| formula | symmetry | method | remark | E_form [eV atom⁻¹] |
|---|---|---|---|---|
| magnesium zinc lead bromide (MgZnPb2Br8) | C2/m, no. 12 | OFR2 | doubtful: it includes the strain energy of another functional's geometry | -1.24 |
| Pt4Au intermetallic | C2/m, no. 12 | PET-OMat-S (machine-learned potential) | - | 0.01 |
| Ru2W3C2N3 | P-6m2, no. 187 | LDA | - | -0.05 |
| AsAlNP | P2221 | PET-OMAD-S (machine-learned potential) | - | -0.11 |
| beryllium mercury telluride (BeHg2Te3) | P3m1, no. 156 | r2SCAN+rVV10 | doubtful: it includes the strain energy of another functional's geometry | -0.18 |
| NaCa4B3N6 | Im-3m | PET-OMat-S (machine-learned potential) | - | -1.14 |
| titanium tantalum nitride (Ti3TaN2) | Imm2, no. 44 | revTPSS | doubtful: it includes the strain energy of another functional's geometry | -1.22 |
| AlInGa2N2As2 | Pm, no. 6 | PBEsol | - | -0.29 |
| Mn2FeIn intermetallic | F-43m, no. 216 | RPA@PBEsol | not the ground state; doubtful: it includes the strain energy of another functional's geometry | 0.23 |
| Tl2PtF6 | Fm-3m | PET-MAD-S 1.6 (machine-learned potential) | - | -1.89 |
| SnGe3 | R3m | r2SCAN | - | 0.05 |
| Ga2SiS | I-42d | r2SCAN | - | -0.35 |
| indium gallium vanadium oxide (InGaV2O8) | C2/m, no. 12 | LDA | - | -2.39 |
| LaPd2Ga3 intermetallic | P6/mmm, no. 191 | OFR2 | - | -0.78 |
| In2Ga2BNP4 | Cm, no. 8 | BLYP | doubtful: it includes the strain energy of another functional's geometry | -0.08 |
| yttrium nickel carbide (YNiC2) | Amm2, no. 38 | PET-OMat-S (machine-learned potential) | - | -0.39 |